DFT results

DFT (LDA) run on orthorhombic TiW (space group Cmmm) finished: wavenumber of the lowest-lying optical phonon at the Brillouin zone centre (negative if imaginary) = 159.3 cm-1
MACE-MPA-0 (machine-learned potential) run on orthorhombic iridium monosilicide, +4.5% shear strain between [100] and [010] finished: wavenumber of the lowest-lying optical phonon at the Brillouin zone centre (negative if imaginary) = 60.15 cm-1
SevenNet-l3i5 (machine-learned potential) run on SrFBr (space group P63/mmc) finished: wavenumber of the lowest-lying optical phonon at the Brillouin zone centre (negative if imaginary) = 59.00 cm-1
PET-OMat-S (machine-learned potential) run on rhombohedral Mg2AsBr (space group R3m), at 4 GPa finished: wavenumber of the lowest-lying optical phonon at the Brillouin zone centre (negative if imaginary) = 41.22 cm-1